DFT results

Crystal, Symmetry, System, experiment, Functional, Result
Sc2InGaO6, R3, -, -, PBE, density 5.216 g/cm³; mean distance to the nearest neighbour 2.037 Å; lattice constant a 5.330 Å; lattice constant c 14.38 Å; mean distance from In to its 6 nearest neighbours 2.223 Å; mean distance from Ga to its 6 nearest neighbours 2.053 Å
R8 Si, R-3, "(11-20) surface, 16.4 Å film, hydrogen-capped", "bulk Si (diamond, Fd-3m): band gap = 1.14 eV", PBEsol, theoretical band gap 0.2 eV